First-principles data

crystal & case & functional & remark & ionization energy [eV] \\
\hline
CdCl2 & sheet & HSE06 hybrid DFT & - & 8.97 \\
HfSSe & two-dimensional (2D) nanosheet, -1.6% uniaxial strain along a shortest lattice vector & DFT (PBE) & - & 5.53 \\
SnPtS2Se2 & sheet, +2% uniaxial strain in its plane, at right angles to a shortest lattice vector, other dimensions held & r2SCAN meta-GGA & doubtful & 5.76 \\
Hf$_{3}$S$_{4}$Se$_{2}$ & two-dimensional (2D) nanosheet, +0.75% biaxial strain in its plane & DFT (PBE) & - & 6.01 \\